First-principles data

[PBEsol] Mn2CoO3 (Immm), (001) surface, 13.4 Å film: surface energy σ = 1.41 J/m2
[LDA] scheelite-type ZnCaF4, (001) face, 8.4 Å film (remark: doubtful: it includes the strain energy of another functional's geometry): surface energy σ = 0.70 J/m2